Computed values

crystal & case & method & remark & result \\
\hline
amorphous InGaZnO4 & reaction Zn-O + H2 → Zn-H + H-O of one molecule with one Zn-O bond, at one 1.97 Å bond picked for a low transition state, with the attacked Zn bonded to 4 O, and the leaving O to 2 Zn and 2 In at angles of 84°, 113° and 166° to the bond, with the molecule beside it, before it reacts & r²SCAN+rVV10 & a learned potential made the glass & distance from the attacked Zn to the leaving O 1.96 Å; distance from the attacked Zn to the molecule's attacking H 3.49 Å; distance from the molecule's attacking H to the transferred H 0.76 Å; distance from the leaving O to the transferred H 3.53 Å \\
Zn$_2$SiO$_4$ with an amorphous structure & reaction Zn-O + CH3OH → Zn-OCH3 + H-O of one molecule with one Zn-O bond, at a typical 1.97 Å Zn–O bond (attacked Zn with CN = 4 to O, leaving O bound to 1 Si + 2 Zn, angles 117° and 130° to the bond), at the saddle point & r²SCAN+rVV10 & a learned potential made the glass; other bonds change too; leaves out any barrier to the bond's final parting & distance from the attacked Zn to the leaving O 2.96 Å; distance from the attacked Zn to the molecule's O 1.92 Å; distance from the molecule's O to the transferred H 2.92 Å; distance from the leaving O to the transferred H 0.98 Å \\